First-principles data

removal of one chlorine atom from an isolated PCl₄ molecule to leave PCl₃ by r2SCAN-D4//ωB97X-D3(BJ) (remark: not checked against measurements) -> dissociation energy at 0 K 1.23 eV